Calculated properties

We ran r2SCAN+U on Fe2 O9 Sr3 Y1 in P-3m1, No. 164 and found that its shear modulus μ is 70.3 GPa, its modulus of elasticity in tension is 179 GPa, its Poisson's ratio ν is 0.28, its density is 5.33 g/cm3, its inverse volume compressibility is 132 GPa and its universal anisotropy index A^U is 0.15.